Calculated properties

| Crystal | Symmetry | System | Theory | Remark | Result | expt. |
|---|---|---|---|---|---|---|
| TaFeSe4 | - | ultrathin sheet | PBE | - | density of states N(E) averaged over approximately E_F ± 0.2 eV 0.287 states/eV per atom | - |
| hexagonal PbSi2C3 | P6_3mc | - | PBEsol | - | lattice constant a 3.275 Å; length of lattice vector c 16.38 Å; ρ 6.533 g/cm3; average nearest-neighbor distance 1.927 Å; shortest bond length from Si to its first coordination sphere 1.837 Å; longest Si–neighbour distance in the first coordination sphere 1.986 Å | - |
| hexagonal ordered Ta0.5Nb0.5P | P-6 | - | LDA | doubtful: it includes the strain energy of another functional's geometry | heat of formation -0.44 eV per atom | - |
| trigonal Mo2W2S3Se5 | P3m1 | +0.75% equibiaxial strain in (0001) | PBE+D3(BJ) | doubtful | electron effective mass 0.58 m0 | - |
| CdCl2-type nickel chloride | - | external pressure of 3 GPa | LDA | - | total magnetic moment per atom 0.67 Bohr magnetons per atom | - |
| LiSbSeTe | - | sheet | revPBE+D3(BJ) | doubtful: the gap is so narrow that the bands may be crossed or inverted | computed direct band gap 0.030 eV | - |
| CuGaO2 | P4mm | - | rev-vdW-DF2 | - | computed E_g 0.00 eV | CuGaO2 (delafossite): optical gap 3.6 eV (direct absorption edge) |
| orthorhombic ordered PdSn0.5Ge0.5 | Pmn2_1 | - | TPSS | - | computed E_g 0.00 eV | - |